DFT results

Y2Ir4AlGe3 (P-4m2, no. 115); r2SCAN; volume-normalised absorption cross-section of a small spherical particle in water over 400–700 nm 17 μm²/μm³; volume-normalised absorption cross-section of a small spherical particle in water over 700–1350 nm 6.4 μm²/μm³
Rb2NpPuS4 (P2/m, no. 10); r2SCAN+rVV10; mean Bader charge on rubidium atoms 0.80 e; mean Bader charge on neptunium atoms 1.89 e; mean Bader charge on plutonium atoms 1.81 e; mean Bader charge on sulfur atoms -1.32 e